DFT results

bare TiN(100) surface versus an amorphous SiO2 surface with 4.1 OH per nm², initial uptake of tricarbonyl(trimethylenemethane)ruthenium after the inhibitor trimethoxy(propyl)silane (100 Pa; a layer with a one-molecule gap in each cell wherever it stays), precursor at 10 Pa
functional: transition-state theory on rev-vdW-DF2//r2SCAN+rVV10 (no better than guessing on published processes)
remark: this method missed its lab check on sticking probabilities; first steps on ideal surfaces, not a film's selectivity; one patch of a glass that a learned potential made; the limits are for a further step that takes 1 s or no time; the reference surface relaxed to a lower form; the slab has a lower form; this approach missed its lab check on selectivity
lower limit of log10 of the uptake rate on TiN(100) over that on SiO2 at 150 °C: 2.6
lower limit of log10 of the uptake rate on TiN(100) over that on SiO2 at 250 °C: -0.4
lower limit of log10 of the uptake rate on TiN(100) over that on SiO2 at 350 °C: -2.2
upper bound on log10(r_TiN(100)/r_SiO2) at 150 °C: 7.3
upper bound on log10(r_TiN(100)/r_SiO2) at 250 °C: 7.9
upper bound on log10(r_TiN(100)/r_SiO2) at 350 °C: 8.5